{"compound": "H at the asymmetric 61.9° grain boundary (1 -5 5)/(-7 -1 1) (Σ17) in fluorite CoSi2", "system": "lowest configuration found in the search, areal density 3.96 solute atoms/nm²", "method": "RPBE", "remark": "not checked against measurements; may depend on the cell's size", "segregation energy from its most stable site in bulk CoSi2 (negative if bound) (mean per solute atom) [eV]": -0.58}